Calculated properties

When cubic Ba4SrBi3O12 [Im-3m] is calculated with DFT (r2SCAN), the electrons per atom (filled shells, O 2p) is 5.1 and the band centre from the Fermi level (filled shells, O 2p) is -3.51 eV.
When monoclinic TlCmW2O8 [C2/c] is calculated with DFT (r2SCAN), the electrons per atom (filled shells, Tl 6s) is 1.9, the band centre from the valence band top (filled shells, Tl 6s) is -2.41 eV, the electrons per atom (filled shells, Tl 6p) is 0.4, the band centre from the valence band top (filled shells, Tl 6p) is -3.24 eV, the electrons per atom (filled shells, Cm 6d) is 1.1 and the band centre from the valence band top (filled shells, Cm 6d) is -3.36 eV.
We ran DFT (r2SCAN) on hexagonal ScZr2Ga6 [P6/mmm] and found that its electrons per atom (filled shells, Ga 4p) is 2.4 and its band centre from the Fermi level (filled shells, Ga 4p) is -3.59 eV.
We ran DFT (r2SCAN) on SrIn2As2O7 [R32] and found that its electrons per atom (filled shells, In 5s) is 0.6, its band centre from the valence band top (filled shells, In 5s) is -5.26 eV, its electrons per atom (filled shells, In 5p) is 0.8, its band centre from the valence band top (filled shells, In 5p) is -3.14 eV, its electrons per atom (filled shells, As 4s) is 1.3 and its band centre from the valence band top (filled shells, As 4s) is -6.75 eV.
We ran DFT (r2SCAN) on rhombohedral Ag7Zr6F31 [R-3] and found that its electrons per atom (filled shells, Ag 4d) is 10, its band centre from the valence band top (filled shells, Ag 4d) is -0.54 eV, its electrons per atom (filled shells, Zr 4d) is 1.4, its band centre from the valence band top (filled shells, Zr 4d) is -5.76 eV, its electrons per atom (filled shells, F 2p) is 5.6 and its band centre from the valence band top (filled shells, F 2p) is -4.38 eV.
When tetragonal LaPdBN [P4/nmm] is calculated with DFT (r2SCAN), the electrons per atom (filled shells, B 2p) is 2.0, the band centre from the Fermi level (filled shells, B 2p) is -4.81 eV, the electrons per atom (filled shells, N 2p) is 3.9 and the band centre from the Fermi level (filled shells, N 2p) is -4.58 eV.
We ran DFT (r2SCAN) on popovite (Cu5O2(AsO4)2) and found that its electrons per atom (filled shells, O 2p) is 5.1 and its band centre from the valence band top (filled shells, O 2p) is -4.21 eV.
When monoclinic C18H6Mn3O12 [P21/c] is calculated with r2SCAN+rVV10, the electrons per atom (filled shells, Mn 3d) is 5.2, the band centre from the valence band top (filled shells, Mn 3d) is -2.35 eV, the electrons per atom (filled shells, H 1s) is 0.7, the band centre from the valence band top (filled shells, H 1s) is -6.89 eV, the electrons per atom (filled shells, C 2p) is 2.3 and the band centre from the valence band top (filled shells, C 2p) is -6.29 eV.
We ran DFT (r2SCAN) on monoclinic MgIn2 [P2/m] and found that its electrons per atom (filled shells, In 5s) is 1.3, its band centre from the Fermi level (filled shells, In 5s) is -5.08 eV, its electrons per atom (filled shells, In 5p) is 2.3 and its band centre from the Fermi level (filled shells, In 5p) is -3.32 eV.
We ran r2SCAN+U on monoclinic CrV2(PO4)3 [C2/c] and found that its electrons per atom (filled shells, O 2p) is 5.0 and its band centre from the valence band top (filled shells, O 2p) is -4.78 eV.
We ran DFT (r2SCAN) on monoclinic CaAg2IrF8 [P2/m] and found that its electrons per atom (filled shells, Ag 4d) is 9.8, its band centre from the Fermi level (filled shells, Ag 4d) is -1.42 eV, its electrons per atom (filled shells, Ir 5d) is 6.6, its band centre from the Fermi level (filled shells, Ir 5d) is -2.99 eV, its electrons per atom (filled shells, F 2p) is 5.6 and its band centre from the Fermi level (filled shells, F 2p) is -4.68 eV.
When cubic ScCoRuSi [F-43m] is calculated with DFT (r2SCAN), the electrons per atom (filled shells, Sc 3d) is 2.0, the band centre from the Fermi level (filled shells, Sc 3d) is -2.99 eV, the electrons per atom (filled shells, Co 3d) is 8.0, the band centre from the Fermi level (filled shells, Co 3d) is -2.11 eV, the electrons per atom (filled shells, Ru 4d) is 7.6 and the band centre from the Fermi level (filled shells, Ru 4d) is -2.94 eV.